Simulation summary

Q: What does r2SCAN give for KCu4P2 in R-3m?
A: The smallest principal plasma frequency is 0.24 eV, the plasma frequency maximized over polarization directions is 4.97 eV, the rms group velocity of electrons at the Fermi energy is 6.77 10⁵ m/s, the ρ × λ is 21.4 10⁻¹⁶ Ω m², the minimum ρλ over the transport axes is 14.3 10⁻¹⁶ Ω m² and the current spin polarization (I_maj − I_min)/(I_maj + I_min) is 0.0 %.

Q: What does r2SCAN give for NaCa2Cu3Sb3 in P6322?
A: The smallest principal plasma frequency is 0.57 eV, the plasma frequency maximized over polarization directions is 4.07 eV, the rms group velocity of electrons at the Fermi energy is 7.37 10⁵ m/s, the ρ × λ is 33.8 10⁻¹⁶ Ω m², the minimum ρλ over the transport axes is 22.7 10⁻¹⁶ Ω m² and the current spin polarization (I_maj − I_min)/(I_maj + I_min) is 0.0 %.